Calculated properties

[r2SCAN+rVV10] trilayer slab of one MoSe₂ layer beneath two WSe₂ layers with atomic planes in the sequence AbA BaB AcA from bottom to top, sites lettered from the bottom, anions in capitals, strained to a common lattice (remark: not checked against measurements): lattice const. = 3.303 Å, isotropic in-plane strain imposed on the MoSe₂ layer = 0.02 %, isotropic in-plane strain imposed on the WSe₂ layer = -0.01 %, binding energy per pair of adjacent layers = 21.86 meV/Å², potential step ΔV (upper minus lower vacuum) = -12.5 mV, vertical 2D polarization (up is positive) = -0.111 pC/m
[LDA] a parallel bilayer of MoSe2 sliding from AbA BcB to AbA CaC stacking, under a vertical pressure of 8 GPa, sites lettered from the bottom, anions in capitals (remark: not checked against measurements): lattice const. (fixed to the 1L value) = 3.244 Å, electrostatic potential step change (top − bottom, in vacuum) = 281.0 mV, half the magnitude of the change in 2D out-of-plane polarization on switching = 1.244 pC/m, sliding energy barrier = 74.95 meV per unit cell, activation energy per unit area for layer sliding = 8.223 meV/Å², ideal interlayer shear strength = 2196 MPa